* ordered Si0.5Sn0.5 (space group Fm-3m, #225), under biaxial strain of -0.75% in the (001) plane: DFT (PBE) softest optical mode frequency at q = 0 (negative if unstable) 177.4 cm⁻¹
* InSc2YN4 (space group I4/mmm, #139): DFT (PBE) (remark: doubtful) hole effective mass mh* harmonically averaged over directions 0.427 m_0
* GeSi2O6 (space group C222), +1.5% uniaxial strain along [010], other dimensions held: DFT (PBE) mean nearest-neighbour distance 1.652 Å, smallest first-neighbour distance of oxygen 1.634 Å, longest O–X distance (X = first-shell neighbor) 1.765 Å
* hcp Ni (space group P6_3/mmc, #194): DFT (PBE) (remark: doubtful) mean Fermi velocity ⟨vF⟩ 2.073 10⁵ m/s